Computed values

compound; symmetry; system; theory; remark; result
BaAu2Se2; I41/amd; (110) surface, ending in half a plane of Au over BaSe2, from the bulk band edges; HSE06; -; ionization energy 6.02 eV
Sc3Si; P42/n; (110) surface, ending in Sc over Sc and Si; r²SCAN; -; mean in-plane tensile surface stress 0.8 N/m
Ba₅Nb₁.₅Ta₂.₅O₁₅; No. 164; random-alloy phase; r²SCAN; -; volume per atom 14.4 Å3/atom
1T-PtS2; P-3m1; F on S's site; r2SCAN+rVV10 with HSE06 band edges; -; "(0/+) level relative to the valence band maximum 0.46 eV; (0/+) level's depth below the conduction band minimum 0.76 eV"
AgHg2GaS4; I-42m; (110) surface, ending in half a plane of Hg over S, from the bulk band edges; r²SCAN; -; ionization energy 6.03 eV
ScBa₃Te₅(0001); No. 193; terminated by half a layer of ScTe₂ over Ba₃Te₃; r2SCAN+rVV10; -; surface formation energy 0.64 J/m²
MgGa2SiAs4; I-42m; V on Mg's site; r2SCAN with HSE06 band edges; further charges may be stable; PL FWHM (300 K, hole capture, initial charge 0) 0.25 eV
A15 V3Si; Pm-3n; (100) surface, ending in half a plane of V over V2Si; r²SCAN; -; mean in-plane tensile surface stress 2.5 N/m